First-principles data

r2SCAN predicts that Ba2Si(BF4)2F6 (P1) has a modulus of rigidity (G) of 17 GPa and a Young's modulus of elasticity of 44 GPa.
r2SCAN predicts that Be2B2O5 (P21) has an E_f of -2.65 eV per atom.